DFT results

formula, symmetry, case, method, result
HfCo₂Ga₅, #139, "(100) facet, slab thickness = 7.8 Å", r²SCAN, DOS near EF (about ±0.2 eV) 0.427 states/eV per atom; near-EF spin polarization -7.43 %; largest on-site spin moment 1.569 μB
scandium aluminate perovskite, #62, "(100) facet, slab thickness = 5.2 Å", GGA-PBEsol, calculated Eg 3.16 eV